DFT results

Q: What does DFT (PBE) give for KGaS2 (I-42d, no. 122)?
A: The ΔEf is -1.02 eV per atom.

Task: estimate the r²SCAN+rVV10 result for Rb2Y2SnSe5 (P21/m).
Answer: ΔEf -1.69 eV per atom

Q: What does r2SCAN meta-GGA give for Li2TaN2F (Pmmn)?
A: The ΔEf is -1.88 eV per atom.

Q: What does r²SCANh give for La2TiH2O4 (Fmm2)?
A: The ΔEf is -2.74 eV per atom.

Measurements on Ag2PtCl6 (Fm-3m) find a formation enthalpy of -527 kJ/mol (single crystal, 298 K).
Q: What does r²SCAN+rVV10 give for Ag2PtCl6 (R-3, no. 148)?
A: The ΔEf is -0.72 eV per atom.

Q: What does r²SCAN+rVV10 give for Cs2SbCl6 (Fm-3m, no. 225)?
A: The ΔEf is -1.70 eV per atom.

Task: estimate the r²SCAN+rVV10 result for Na4OI2 (I4/mmm, no. 139).
Answer: ΔEf -1.46 eV per atom

Task: estimate the r²SCANh result for malayaite (CaSnSiO5).
Answer: ΔEf -2.77 eV per atom